Relaxed structures from a DFT study of B on Ga's site next to Ga on As's site in GaAs (F-43m)

They can include metastable forms and reference structures, such as a clean host or a free molecule. Learned potentials proposed many of the starting structures, and made any amorphous part.

A periodic cell (As127BGa128, charge +1, net moment 1 μB), relaxed in HSE06:
256
Lattice="-11.3671 11.3671 11.3671 11.3671 -11.3671 11.3671 11.3671 11.3671 -11.3671" pbc="T T T"
Ga 8.526 11.364 -8.527
As 9.955 9.942 -7.109
Ga 8.536 8.518 -5.696
Ga 8.526 14.204 -5.686
As 7.104 4.263 -4.261
As 9.951 7.104 -4.263
As 15.635 7.095 -4.267
As 7.107 9.944 -4.281
Ga 5.705 8.502 -2.88
Ga 8.544 11.337 -2.864
Ga 5.673 14.222 -2.851
Ga 5.688 2.838 -2.84
Ga 2.844 5.681 -2.839
Ga 8.534 5.68 -2.845
Ga 14.214 5.679 -2.844
Ga 11.373 8.519 -2.841
As 4.219 9.883 -1.464
As 1.423 1.419 -1.415
As 7.107 1.42 -1.418
As 18.471 1.421 -1.419
As 4.261 4.256 -1.422
As 9.949 4.263 -1.419
As 15.635 4.258 -1.427
As 7.094 7.102 -1.42
As 12.792 7.105 -1.419
As 9.944 9.948 -1.408
As 7.152 12.783 -1.414
As 4.266 15.633 -1.417
Ga 5.423 11.566 -0.26
Ga 0 -0.001 0.003
Ga 17.05 0.001 0.001
Ga 2.843 2.838 0.005
Ga 8.527 2.841 0.002
Ga 14.209 2.847 -0.005
Ga 19.89 2.84 0.004
Ga -0.008 5.68 0.006
Ga 5.679 5.669 -0.004
Ga 11.364 5.692 -0.005
Ga 17.049 5.682 -0.002
Ga 2.803 8.502 0.023
Ga 8.482 8.539 -0.011
Ga 2.831 14.222 -0.009
Ga 11.305 11.366 0.085
Ga 8.542 14.159 0.117
As 1.424 -1.421 1.423
As 7.102 -1.419 1.419
As 12.789 -1.419 1.419
As -1.421 1.421 1.423
As 4.265 1.42 1.425
As 9.951 1.421 1.418
As 15.627 1.426 1.42
As 1.421 4.263 1.422
As 7.106 4.264 1.423
As 12.782 4.271 1.421
As -1.426 7.103 1.424
As 4.263 7.102 1.411
As 9.929 7.131 1.424
As 1.402 9.944 1.424
As 1.423 15.628 1.428
As -1.415 18.469 1.421
As 4.268 12.783 1.47
As 9.833 12.664 1.635
Ga 7.541 10.047 1.858
Ga 5.686 -2.839 2.845
Ga 11.368 -2.837 2.84
Ga 2.843 0 2.845
Ga 8.522 0.004 2.84
Ga 14.207 0.004 2.838
Ga 0 2.841 2.845
Ga 5.685 2.841 2.844
Ga 11.364 2.847 2.84
Ga 17.04 2.853 2.84
Ga -2.846 5.681 2.846
Ga 8.525 5.689 2.842
Ga 14.181 5.715 2.841
Ga 5.671 8.539 2.8
Ga 11.307 8.608 2.841
Ga -2.844 11.364 2.844
Ga -0.004 14.204 2.844
Ga -2.839 17.048 2.839
Ga 2.877 17.024 2.845
Ga 0.015 19.881 2.841
Ga 2.838 5.68 2.852
Ga -0.013 8.518 2.853
Ga 2.818 11.337 2.861
B 8.62 11.476 2.938
Ga 5.8 14.159 2.859
As 9.831 10.15 4.149
As 7.107 7.131 4.246
As 7.317 12.665 4.151
As 7.104 -4.261 4.266
As 12.789 -4.26 4.26
As 4.262 -1.42 4.267
As 9.942 -1.42 4.26
As 15.629 -1.419 4.257
As 1.423 1.422 4.265
As 7.1 1.421 4.269
As 12.787 1.425 4.261
As 18.468 1.427 4.257
As -1.42 4.263 4.266
As 4.263 4.263 4.266
As 9.945 4.269 4.262
As 15.613 4.281 4.259
As -4.263 7.102 4.269
As 1.42 7.104 4.269
As 12.741 7.153 4.251
As -1.427 9.942 4.273
As 4.275 9.949 4.262
As -4.262 12.788 4.264
As 1.421 12.788 4.266
As -1.419 15.63 4.264
As 4.313 15.578 4.251
As -4.26 18.47 4.258
As 1.441 18.454 4.261
Ga 8.523 8.608 5.624
Ga 5.767 11.366 5.623
Ga 11.376 -5.671 5.694
Ga 2.847 -2.848 5.686
Ga 8.523 -2.837 5.686
Ga 14.211 -2.841 5.674
Ga 0.003 -0.003 5.683
Ga 5.674 0.003 5.694
Ga 11.358 0.008 5.675
Ga 17.05 0.003 5.67
Ga 2.838 2.841 5.694
Ga 8.522 2.847 5.681
Ga 14.201 2.855 5.678
Ga -0.003 5.677 5.696
Ga 5.678 5.692 5.682
Ga 11.358 5.704 5.676
Ga 17.041 5.686 5.686
Ga -2.844 8.514 5.699
Ga 2.841 8.519 5.691
Ga 14.197 8.533 5.679
Ga -5.681 11.366 5.685
Ga -0.002 11.364 5.688
Ga -2.84 14.208 5.685
Ga 2.862 14.198 5.681
Ga -5.678 17.047 5.677
Ga 0.011 17.044 5.682
Ga 5.693 17.037 5.681
As 12.792 -7.101 7.109
As 9.942 -4.26 7.106
As 15.625 -4.27 7.094
As 1.422 -1.421 7.108
As 7.101 -1.419 7.107
As 12.773 -1.43 7.091
As -1.418 1.421 7.105
As 4.247 1.419 7.123
As 9.944 1.425 7.104
As 15.63 1.422 7.1
As -4.257 4.261 7.107
As 1.414 4.256 7.118
As 7.104 4.271 7.1
As 12.781 4.275 7.098
As -1.424 7.086 7.126
As 4.263 7.105 7.109
As 15.622 7.109 7.102
As 9.934 7.153 7.059
As -4.262 9.946 7.108
As 1.423 9.946 7.106
As 7.109 9.951 7.11
As 12.768 9.955 7.086
As -7.099 12.786 7.108
As -1.42 12.789 7.107
As 4.312 12.774 7.061
As 1.434 15.623 7.099
As 7.115 15.607 7.085
Ga 11.376 -8.518 8.54
Ga 8.525 -5.695 8.516
Ga 5.683 -2.845 8.524
Ga 11.356 -2.841 8.529
Ga 8.521 0.004 8.524
Ga 14.173 0.014 8.491
Ga -0.003 2.831 8.547
Ga 5.677 2.847 8.526
Ga 11.36 2.855 8.519
Ga 2.838 5.679 8.532
Ga 8.524 5.715 8.498
Ga 14.202 5.69 8.52
Ga -5.687 8.527 8.524
Ga 0.001 8.519 8.531
Ga 5.685 8.528 8.528
Ga 11.361 8.533 8.514
Ga -2.84 11.367 8.528
Ga 2.871 11.367 8.502
Ga 8.531 11.373 8.53
Ga 0.009 14.208 8.523
Ga 5.691 14.204 8.516
Ga 2.817 0 8.556
Ga -2.84 5.657 8.561
As 7.104 -4.27 9.94
As 12.777 -4.27 9.942
As 4.263 -1.422 9.948
As 9.939 -1.419 9.947
As 7.103 1.426 9.944
As 12.783 1.422 9.947
As 9.941 4.281 9.93
As -4.262 7.106 9.949
As 7.104 7.106 9.946
As 12.784 7.109 9.94
As -7.111 9.947 9.941
As -1.418 9.947 9.947
As 4.263 9.945 9.947
As 9.948 9.946 9.948
As 1.439 12.786 9.931
As 9.943 -7.104 9.951
As 1.376 1.406 9.997
As -1.433 4.211 9.997
As 4.255 4.258 9.952
As 1.416 7.095 9.953
Ga 2.844 -2.839 11.369
Ga 8.52 -2.847 11.365
Ga 5.683 0.001 11.368
Ga 11.352 0.003 11.368
Ga 2.831 2.836 11.376
Ga 8.523 2.853 11.357
Ga -5.682 5.693 11.37
Ga -0.003 5.67 11.378
Ga 5.681 5.682 11.367
Ga 11.369 5.686 11.359
Ga -8.527 8.527 11.365
Ga -2.84 8.528 11.37
Ga 2.839 8.522 11.368
Ga 8.528 8.525 11.367
Ga -5.688 11.368 11.364
Ga 0.01 11.37 11.358
As 7.102 -7.103 12.789
As 4.262 -4.261 12.788
As 1.426 -1.416 12.794
As 7.104 -1.424 12.788
As 4.264 1.421 12.789
As 9.94 1.427 12.786
As 1.4 4.239 12.799
As -4.255 4.28 12.796
As 7.105 4.264 12.787
As -7.103 7.106 12.789
As -1.419 7.107 12.788
As 4.255 7.097 12.788
As 7.103 9.943 12.788
Ga 5.683 -2.842 14.212
Ga 2.846 0.006 14.216
Ga -0.02 2.821 14.237
Ga 5.686 2.84 14.207
Ga -2.828 5.694 14.224
Ga 2.831 5.672 14.21
Ga 5.681 8.52 14.205
As 4.264 -1.421 15.632
As 1.438 1.433 15.642
As -1.407 4.278 15.645
As 4.266 4.263 15.627
Ga -0.014 0.032 17.038
Ga -2.815 2.821 17.032
Ga 2.855 2.849 17.06
As -1.41 1.433 18.49
Ga 2.832 0.003 19.883

A periodic cell (As127BGa128, net moment 2 μB), relaxed in r2SCAN:
256
Lattice="-11.3357 11.3357 11.3357 11.3357 -11.3357 11.3357 11.3357 11.3357 -11.3357" pbc="T T T"
Ga 11.334 11.334 -11.335
Ga 8.5 11.335 -8.501
As 7.086 7.086 -7.085
As 9.923 9.915 -7.086
Ga 5.668 5.668 -5.669
Ga 11.341 5.665 -5.667
Ga 8.501 8.504 -5.667
Ga 14.17 8.497 -5.664
Ga 5.67 11.336 -5.667
Ga 5.662 17.004 -5.664
As 15.59 7.077 -4.254
As 7.083 4.254 -4.248
As 9.919 7.086 -4.248
As 7.085 9.919 -4.248
As 12.748 9.919 -4.245
As 4.252 12.753 -4.248
As 7.085 15.583 -4.245
Ga 5.668 2.832 -2.833
Ga 11.341 2.835 -2.836
Ga 2.833 5.668 -2.834
Ga 8.502 5.673 -2.828
Ga 14.17 5.667 -2.835
Ga 5.662 8.497 -2.836
Ga 11.329 8.502 -2.825
Ga 2.839 11.336 -2.828
Ga 8.501 11.336 -2.828
Ga 5.667 14.164 -2.826
As 1.417 1.415 -1.414
As 7.086 1.416 -1.416
As 18.42 1.417 -1.418
As 4.249 4.247 -1.418
As 15.59 4.247 -1.424
As 9.918 4.253 -1.415
As 7.079 7.095 -1.406
As 12.751 7.087 -1.414
As 4.26 9.913 -1.406
As 9.9 9.918 -1.398
As 7.083 12.734 -1.398
As 1.419 12.753 -1.415
As 4.253 15.585 -1.414
Ga 17.003 0.002 -0.001
Ga 2.834 2.832 0.001
Ga 8.501 2.834 0.003
Ga 14.17 2.838 -0.004
Ga 19.835 2.833 0.001
Ga -0.003 5.669 0.001
Ga 5.663 5.666 -0.004
Ga 11.329 5.676 0.001
Ga 17.001 5.666 -0.002
Ga 2.831 8.497 -0.004
Ga 8.435 8.54 0.038
Ga 0 11.336 0.003
Ga 5.704 11.271 0.038
Ga 2.841 14.164 0.001
Ga 0.003 17.004 -0.005
Ga 2.832 19.836 -0.002
Ga 11.263 11.332 0.078
Ga 8.497 14.098 0.078
As 1.418 -1.418 1.418
As 7.082 -1.416 1.415
As 12.754 -1.416 1.416
As 18.418 -1.419 1.418
As -1.417 1.417 1.418
As 4.251 1.417 1.419
As 9.923 1.416 1.414
As 15.584 1.42 1.417
As 1.419 4.254 1.417
As 7.084 4.254 1.417
As 12.748 4.256 1.418
As -1.418 7.086 1.419
As 4.26 7.095 1.412
As 9.9 7.104 1.417
As 1.419 9.919 1.417
As 4.269 12.734 1.417
As 1.422 15.583 1.418
As -1.414 18.419 1.417
As 9.79 12.625 1.613
Ga 7.344 10.178 1.676
Ga 5.668 -2.835 2.836
Ga 11.334 -2.833 2.832
Ga 2.834 0 2.836
Ga 8.5 0.001 2.834
Ga 14.169 0.001 2.834
Ga 0.001 2.836 2.835
Ga 5.67 2.835 2.835
Ga 11.334 2.836 2.834
Ga 16.994 2.844 2.836
Ga -2.835 5.668 2.835
Ga 2.839 5.673 2.835
Ga 8.501 5.674 2.835
Ga 14.141 5.697 2.836
Ga 0 8.504 2.834
Ga 5.705 8.54 2.769
Ga 11.263 8.58 2.831
Ga -2.834 11.335 2.834
Ga 2.839 11.336 2.835
Ga 5.745 14.098 2.831
Ga 0.001 14.169 2.834
Ga -2.833 17.004 2.834
Ga 2.863 16.976 2.836
Ga 0.009 19.828 2.835
B 8.559 11.395 2.893
As 9.79 10.114 4.122
As 7.279 12.625 4.124
As 12.753 -4.248 4.25
As 18.416 1.422 4.25
As 15.57 4.268 4.249
As 7.083 7.104 4.233
As 12.704 7.132 4.238
As 4.27 9.918 4.234
As 4.298 15.539 4.238
As 1.433 18.404 4.249
As 7.084 -4.252 4.251
As 4.249 -1.417 4.255
As 9.918 -1.416 4.251
As 15.587 -1.415 4.251
As 1.417 1.418 4.253
As 7.08 1.416 4.256
As 12.753 1.418 4.252
As -1.417 4.252 4.253
As 4.252 4.253 4.252
As 9.918 4.253 4.251
As -4.252 7.083 4.255
As 1.419 7.086 4.252
As -1.419 9.915 4.256
As -4.251 12.753 4.252
As 1.419 12.752 4.251
As -1.416 15.587 4.252
Ga 8.498 8.579 5.596
Ga 5.745 11.333 5.598
Ga 11.301 11.35 5.635
Ga 8.515 14.136 5.635
Ga 11.339 -5.661 5.672
Ga 8.499 -2.833 5.668
Ga 14.17 -2.833 5.666
Ga -0.002 0 5.67
Ga 5.658 0.001 5.678
Ga 11.337 0.001 5.67
Ga -2.835 2.833 5.67
Ga 2.831 2.835 5.674
Ga 8.501 2.836 5.667
Ga 14.167 2.84 5.669
Ga 0 5.666 5.674
Ga 5.667 5.676 5.663
Ga 11.328 5.686 5.662
Ga -2.833 8.493 5.678
Ga 2.842 8.502 5.662
Ga 14.155 8.507 5.663
Ga -5.668 11.334 5.668
Ga 0.001 11.336 5.667
Ga -2.834 14.171 5.67
Ga 2.851 14.163 5.661
Ga 5.673 16.99 5.663
As 9.905 7.132 7.038
As 4.297 12.74 7.038
As 12.754 -7.083 7.087
As 15.584 -4.253 7.081
As 9.917 -4.248 7.086
As 7.083 -1.416 7.087
As 12.755 -1.418 7.088
As -1.418 1.417 7.087
As 4.234 1.415 7.102
As 9.919 1.418 7.086
As 1.411 4.246 7.095
As 7.084 4.256 7.081
As 12.747 4.261 7.08
As -1.42 7.069 7.102
As 4.252 7.087 7.085
As 15.578 7.089 7.081
As -4.251 9.917 7.087
As 1.422 9.919 7.081
As 7.089 9.923 7.083
As 12.727 9.929 7.06
As -7.083 12.751 7.086
As -1.416 12.753 7.086
As 1.426 15.581 7.08
As 7.094 15.562 7.061
Ga 11.339 -8.498 8.509
Ga 8.501 -5.682 8.489
Ga 5.666 -2.836 8.501
Ga 11.333 -2.833 8.503
Ga 2.805 0.002 8.532
Ga 8.501 0.001 8.503
Ga -0.007 2.827 8.52
Ga 5.662 2.838 8.503
Ga 11.336 2.84 8.5
Ga -2.833 5.64 8.532
Ga 2.832 5.666 8.503
Ga 8.502 5.698 8.474
Ga 14.168 5.669 8.501
Ga -5.671 8.5 8.501
Ga 0.003 8.497 8.503
Ga 5.671 8.506 8.499
Ga 11.33 8.508 8.488
Ga -2.834 11.335 8.503
Ga 2.863 11.337 8.475
Ga 8.506 11.34 8.499
Ga 5.673 14.165 8.488
As 9.917 -7.084 9.922
As 7.084 -4.259 9.911
As 12.748 -4.252 9.917
As 4.248 -1.417 9.921
As 9.918 -1.415 9.92
As 7.084 1.421 9.918
As 4.243 4.247 9.923
As 9.916 4.268 9.903
As -4.252 7.083 9.921
As 1.412 7.077 9.923
As 7.083 7.087 9.917
As 12.748 7.089 9.911
As -7.093 9.919 9.911
As -1.414 9.919 9.918
As 4.252 9.918 9.917
As 9.918 9.919 9.918
As 1.433 12.751 9.903
As 1.368 1.404 9.967
As -1.431 4.203 9.967
Ga 2.83 -2.83 11.34
Ga 8.5 -2.839 11.331
Ga 5.666 0.001 11.337
Ga 2.819 2.829 11.342
Ga 8.502 2.844 11.327
Ga -5.665 5.665 11.34
Ga -0.006 5.654 11.342
Ga 5.665 5.667 11.335
Ga -2.833 8.5 11.337
Ga 2.832 8.499 11.334
Ga 8.503 8.502 11.335
Ga -5.673 11.335 11.332
Ga 0.009 11.337 11.327
As 9.917 1.422 12.749
As 7.083 -7.083 12.754
As 4.248 -4.249 12.753
As 1.415 -1.413 12.757
As 7.085 -1.419 12.751
As 4.249 1.417 12.753
As -4.247 4.249 12.757
As 1.392 4.226 12.763
As 7.085 4.253 12.751
As -7.084 7.083 12.752
As -1.418 7.083 12.753
As 4.242 7.077 12.753
Ga 5.666 -2.833 14.171
Ga 2.83 0.005 14.175
Ga -0.034 2.801 14.184
Ga 5.668 2.833 14.168
Ga -2.83 5.665 14.175
Ga 2.819 5.654 14.17
Ga 5.662 8.497 14.169
As 4.249 -1.417 15.587
As 1.424 1.426 15.595
As -1.409 4.259 15.596
As 4.253 4.251 15.585
Ga 2.84 2.838 17.008
As -1.409 1.426 18.43
Ga 2.819 0 19.824

A periodic cell (As127BGa128, net moment 2 μB), relaxed in HSE06:
256
Lattice="-11.3671 11.3671 11.3671 11.3671 -11.3671 11.3671 11.3671 11.3671 -11.3671" pbc="T T T"
Ga 11.366 11.365 -11.366
Ga 8.524 11.366 -8.524
As 7.106 7.106 -7.105
As 9.951 9.943 -7.105
Ga 5.685 5.684 -5.686
Ga 11.374 5.681 -5.682
Ga 8.526 8.527 -5.683
Ga 14.21 8.521 -5.679
Ga 5.685 11.368 -5.683
Ga 5.678 17.052 -5.679
As 7.104 4.265 -4.26
As 9.947 7.106 -4.26
As 15.634 7.096 -4.267
As 7.104 9.947 -4.261
As 12.784 9.947 -4.257
As 4.264 12.79 -4.26
As 7.104 15.626 -4.257
Ga 5.685 2.839 -2.841
Ga 11.374 2.843 -2.844
Ga 2.841 5.684 -2.841
Ga 8.528 5.687 -2.838
Ga 14.21 5.682 -2.843
Ga 5.678 8.521 -2.849
Ga 11.362 8.526 -2.833
Ga 2.845 11.37 -2.838
Ga 8.525 11.367 -2.838
Ga 5.684 14.204 -2.833
As 1.421 1.419 -1.418
As 7.106 1.42 -1.419
As 18.471 1.421 -1.422
As 4.26 4.257 -1.423
As 9.947 4.265 -1.419
As 15.634 4.258 -1.429
As 7.092 7.109 -1.416
As 12.787 7.106 -1.419
As 4.266 9.935 -1.416
As 9.929 9.949 -1.402
As 1.422 12.79 -1.419
As 7.106 12.771 -1.402
As 4.264 15.629 -1.419
Ga 17.051 0.001 0
Ga 2.842 2.839 0.002
Ga 8.526 2.842 0.002
Ga 14.21 2.846 -0.004
Ga 19.89 2.841 0.002
Ga -0.003 5.684 0.002
Ga 5.678 5.676 -0.004
Ga 11.362 5.692 0.001
Ga 17.048 5.682 -0.002
Ga 2.834 8.521 -0.004
Ga 8.47 8.545 0.02
Ga 5.703 11.313 0.02
Ga -0.001 11.368 0.002
Ga 2.85 14.204 0.001
Ga 0.003 17.052 -0.004
Ga 2.84 19.891 -0.002
Ga 11.293 11.365 0.084
Ga 8.522 14.136 0.084
As 1.422 -1.423 1.422
As 7.102 -1.42 1.419
As 12.789 -1.42 1.419
As 18.469 -1.423 1.422
As -1.421 1.421 1.422
As 4.263 1.42 1.423
As 9.951 1.42 1.417
As 15.628 1.425 1.421
As 1.423 4.265 1.421
As 7.104 4.264 1.422
As 12.784 4.268 1.421
As -1.422 7.106 1.423
As 4.266 7.109 1.41
As 9.929 7.123 1.423
As 1.421 9.947 1.422
As 4.281 12.771 1.423
As 1.426 15.626 1.421
As -1.418 18.47 1.421
As 9.816 12.658 1.627
Ga 7.377 10.219 1.694
Ga 5.684 -2.842 2.843
Ga 11.366 -2.84 2.84
Ga 2.842 -0.001 2.844
Ga 8.524 0.001 2.841
Ga 14.209 0.002 2.841
Ga 0.001 2.843 2.843
Ga 5.685 2.842 2.843
Ga 11.366 2.844 2.842
Ga 17.04 2.852 2.844
Ga -2.843 5.684 2.844
Ga 2.845 5.687 2.845
Ga 8.525 5.688 2.842
Ga 14.18 5.714 2.844
Ga -0.001 8.527 2.843
Ga 5.703 8.545 2.787
Ga 11.293 8.609 2.84
Ga -2.841 11.366 2.841
Ga 2.845 11.367 2.842
Ga 5.767 14.136 2.84
Ga 0.001 14.208 2.842
Ga 2.872 17.022 2.844
Ga -2.841 17.051 2.842
Ga 0.01 19.883 2.844
B 8.597 11.439 2.914
As 9.816 10.152 4.133
As 7.31 12.658 4.133
As 7.106 7.123 4.246
As 12.738 7.154 4.249
As 4.281 9.948 4.246
As 4.312 15.58 4.249
As 7.104 -4.264 4.263
As 12.788 -4.26 4.261
As 4.261 -1.421 4.266
As 9.946 -1.42 4.263
As 15.63 -1.419 4.262
As 1.421 1.422 4.265
As 7.1 1.42 4.268
As 12.788 1.423 4.264
As 18.467 1.426 4.262
As -1.42 4.264 4.265
As 4.264 4.265 4.265
As 9.945 4.265 4.263
As 15.612 4.281 4.261
As -4.263 7.103 4.266
As 1.422 7.106 4.265
As -1.423 9.943 4.268
As -4.262 12.788 4.263
As 1.423 12.788 4.263
As -1.42 15.631 4.264
As 1.439 18.455 4.261
Ga 8.522 8.609 5.61
Ga 5.767 11.365 5.61
Ga 11.371 -5.675 5.689
Ga 8.523 -2.84 5.683
Ga 14.209 -2.84 5.681
Ga -0.001 0 5.686
Ga 5.673 0.002 5.694
Ga 11.368 0.001 5.685
Ga -2.842 2.841 5.686
Ga 2.839 2.843 5.691
Ga 8.525 2.844 5.683
Ga 14.206 2.849 5.685
Ga 0 5.681 5.691
Ga 5.684 5.692 5.679
Ga 11.359 5.702 5.677
Ga -2.841 8.516 5.694
Ga 2.85 8.526 5.679
Ga 14.194 8.532 5.679
Ga -5.683 11.365 5.683
Ga 0.001 11.367 5.683
Ga 11.335 11.384 5.652
Ga -2.841 14.21 5.685
Ga 2.86 14.202 5.677
Ga 8.542 14.177 5.652
Ga 5.689 17.036 5.679
As 12.79 -7.102 7.107
As 9.944 -4.26 7.106
As 15.627 -4.265 7.099
As 7.102 -1.42 7.107
As 12.79 -1.421 7.107
As -1.422 1.421 7.107
As 4.245 1.419 7.123
As 9.947 1.423 7.106
As 1.415 4.257 7.116
As 7.104 4.268 7.101
As 12.782 4.274 7.099
As -1.423 7.088 7.123
As 4.264 7.106 7.104
As 15.621 7.109 7.1
As 9.931 7.154 7.055
As -4.262 9.945 7.106
As 1.426 9.947 7.101
As 7.108 9.951 7.104
As 12.763 9.957 7.08
As -7.102 12.786 7.106
As -1.42 12.789 7.106
As 4.312 12.774 7.055
As 1.432 15.624 7.099
As 7.115 15.605 7.08
Ga 11.371 -8.52 8.534
Ga 8.524 -5.697 8.512
Ga 5.681 -2.844 8.524
Ga 11.364 -2.84 8.526
Ga 8.524 0.002 8.526
Ga -0.008 2.835 8.544
Ga 5.678 2.846 8.527
Ga 11.367 2.849 8.523
Ga 2.84 5.682 8.527
Ga 8.526 5.714 8.497
Ga 14.207 5.685 8.524
Ga -5.687 8.524 8.524
Ga 0.003 8.521 8.527
Ga 5.686 8.529 8.523
Ga 11.361 8.532 8.511
Ga -2.84 11.367 8.526
Ga 2.872 11.369 8.497
Ga 8.53 11.372 8.524
Ga 5.689 14.204 8.511
Ga 2.813 0.002 8.556
Ga -2.841 5.655 8.556
As 9.944 -7.104 9.95
As 7.104 -4.27 9.939
As 12.782 -4.265 9.944
As 4.26 -1.421 9.948
As 9.945 -1.419 9.948
As 7.104 1.424 9.945
As 9.944 4.281 9.93
As -4.264 7.102 9.948
As 7.104 7.106 9.944
As 12.783 7.109 9.938
As -7.113 9.946 9.939
As -1.418 9.946 9.945
As 4.264 9.946 9.944
As 9.946 9.946 9.945
As 1.439 12.786 9.93
As 1.371 1.407 9.996
As -1.436 4.213 9.996
As 4.254 4.258 9.951
As 1.416 7.096 9.951
Ga 2.838 -2.838 11.371
Ga 8.524 -2.846 11.363
Ga 5.682 0.001 11.368
Ga 2.827 2.837 11.374
Ga 8.527 2.852 11.358
Ga -5.681 5.681 11.371
Ga -0.006 5.669 11.374
Ga 5.68 5.682 11.366
Ga -2.841 8.525 11.368
Ga 2.84 8.523 11.366
Ga 8.526 8.526 11.367
Ga -5.689 11.366 11.363
Ga 0.01 11.369 11.358
As 7.102 -7.103 12.789
As 4.26 -4.261 12.788
As 1.42 -1.416 12.793
As 7.105 -1.423 12.786
As 4.261 1.421 12.788
As 9.945 1.426 12.785
As 1.396 4.238 12.799
As -4.259 4.262 12.793
As 7.105 4.264 12.787
As -7.103 7.102 12.788
As -1.421 7.103 12.788
As 4.254 7.097 12.788
Ga 5.682 -2.841 14.21
Ga 2.839 0.005 14.214
Ga -0.032 2.81 14.226
Ga 5.684 2.841 14.207
Ga -2.837 5.682 14.214
Ga 2.828 5.67 14.209
Ga 5.678 8.521 14.208
As 4.261 -1.421 15.63
As 1.431 1.431 15.64
As -1.412 4.273 15.64
As 4.265 4.264 15.628
Ga 2.85 2.847 17.056
As -1.412 1.431 18.482
Ga 2.828 0 19.879
